{"compound": "C7H5Br2NO2", "space_group": "P-1, #2", "system": "under uniaxial strain of -1% in the [001] direction", "method": "HSE06+D3(BJ)", "calculated VBM–CBM gap [eV]": 3.69}
{"compound": "PdRu3Zr8", "space_group": "P4/mmm, #123", "method": "BLYP", "remark": "doubtful: it includes the strain energy of another functional's geometry", "formation enthalpy [eV per atom]": -0.43}